DFT results

Nb7Si (space group I4/mmm), on the lattice of V7Si by r2SCAN meta-GGA => reflectance at 589 nm 70.73 %, refractive index at 589 nm 4.038, extinction coefficient at 589 nm 5.459, refractive index at 193 nm 2.089, extinction coefficient at 193 nm 3.154
LiIrF6 (space group R-3m) by DFT (PBEsol) => reflectance at 589 nm 13.21 %, refractive index at 589 nm 2.142, extinction coefficient at 589 nm 0.030, refractive index at 193 nm 2.341, extinction coefficient at 193 nm 0.597